According to DFT-PBEsol, the ullmannite-type PdSbS (001) surface (slab thickness = 6.3 Å) (remark: doubtful: it includes the strain energy of another functional's geometry) has a specific surface energy of 0.73 J/m^2. At the DFT-PBE level, the Ge1 Si1 W1 (001) surface in Cmcm, orthorhombic (slab thickness = 9.2 Å) shows a specific surface energy of 1.90 J/m^2. At the DFT-PBEsol level, the rutile-type RhO2 (001) surface (slab thickness = 6.2 Å) (remark: doubtful: it includes the strain energy of another functional's geometry) shows a specific surface energy of 2.02 J/m^2. At the DFT-PBE level, the (10-10) surface of Mg5ZnO6 in P31m (9.9 Å film) shows a specific surface energy of 1.34 J/m^2. Measurements on the (001) surface of NaCl (Fm-3m) find a surface energy of 0.3 J/m² ((001) face, extrapolated to 0 K, cleavage or contact angle). According to DFT-PBE, the (001) surface of rock-salt NaCl in Fm-3m (5.6 Å film) has a specific surface energy of 0.14 J/m^2. According to DFT-PBE, the Mo1 W1 (100) surface in Cmmm, orthorhombic (slab thickness = 11.0 Å) (remark: doubtful: it includes the strain energy of another functional's geometry) has a specific surface energy of 3.63 J/m^2. At the DFT-PBE level, the Cd1 O2 Zn1 (11-20) surface in R3m, rhombohedral (slab thickness = 6.9 Å) shows a specific surface energy of 0.62 J/m^2. At the DFT (LDA) level, the Bi1 Cl1 Se1 (010) surface in Pnma, orthorhombic (slab thickness = 8.3 Å) (remark: doubtful: it includes the strain energy of another functional's geometry) shows a specific surface energy of 0.37 J/m^2. In the lab, Ag (Fm-3m) shows a mean surface energy of 1.13 J/m² (solid-vapor interface). At the DFT-PBEsol level, the hcp Ag (0001) surface in P6_3/mmc, hexagonal (slab thickness = 9.5 Å) shows a specific surface energy of 0.98 J/m^2. According to SevenNet-l3i5 (machine-learned potential), the 2H-GaSb (11-20) surface (slab thickness = 4.3 Å) has a specific surface energy of 0.35 J/m^2. When Cu (fcc, Fm-3m) is measured, the mean surface energy is 1.7 J/m². According to optB88-vdW, the hcp Cu (0001) surface in P6_3/mmc, hexagonal (slab thickness = 6.2 Å) has a specific surface energy of 1.49 J/m^2. According to DFT-PBE, the (010) surface of FeNiB2 in Pmn21 (15.6 Å film) (remark: doubtful) has a specific surface energy of 2.41 J/m^2. According to DFT-PBEsol, the Ce1 Ga2 Pd2 (100) surface in P4/nmm, tetragonal (slab thickness = 8.4 Å) has a specific surface energy of 1.32 J/m^2. According to DFT-PBE, the Ge1 S1 (11-20) surface in R3m, rhombohedral (slab thickness = 3.8 Å) (remark: doubtful: the cells may differ in a second way, such as a distortion that only some of them made, so their differences needn't come from the stated change) has a specific surface energy of 0.17 J/m^2. According to SevenNet-0 (machine-learned potential), the Bi1 I4 Li1 (110) surface in Imma, orthorhombic (slab thickness = 6.3 Å) has a specific surface energy of 0.04 J/m^2. At the DFT-PBE level, the (10-10) surface of ZrN in P63/mmc (5.5 Å film) shows a specific surface energy of 1.95 J/m^2. According to RPBE, the D019 Ni3Sn (0001) surface (slab thickness = 4.2 Å) (remark: doubtful: it includes the strain energy of another functional's geometry) has a specific surface energy of 1.03 J/m^2. According to PBE+D3, the orthorhombic LaGaO3 (001) surface in Pnma, orthorhombic (slab thickness = 8.3 Å) (remark: doubtful: it includes the strain energy of another functional's geometry) has a specific surface energy of 1.37 J/m^2. At the CHGNet 0.3.0 (machine-learned potential) level, the Mn1 P4 Rh1 (110) surface in P2/m, monoclinic (slab thickness = 9.7 Å) shows a specific surface energy of 0.43 J/m^2. According to PET-MAD-S 1.6 (machine-learned potential), the Al1 Pd4 Zn1 (100) surface in Pmn2_1, orthorhombic (slab thickness = 8.1 Å) has a specific surface energy of 1.60 J/m^2. At the PET-OMat-S+D3(BJ) (machine-learned potential) level, the C2 Ga1 Nb1 (10-10) surface in P6_3mc, hexagonal (slab thickness = 5.9 Å) shows a specific surface energy of 1.74 J/m^2. According to MACE-MPA-0 (machine-learned potential), the Ga1 In1 N2 (11-20) surface in P3m1, trigonal (slab thickness = 6.7 Å) has a specific surface energy of 1.19 J/m^2. At the RPBE level, the Al1 N1 (110) surface in F-43m, cubic (slab thickness = 9.3 Å) shows a specific surface energy of 2.04 J/m^2. At the PBE+D3 level, the (11-20) surface of Ga2AlP3 in P3m1 (3.9 Å film) (remark: doubtful: it includes the strain energy of another functional's geometry) shows a specific surface energy of 0.85 J/m^2.